[GGA-PBEsol] VNi5 (space group C2/m), (110) surface, 9.4 Å film: density of states within about 0.2 eV of the Fermi level = 1.078 states/eV per atom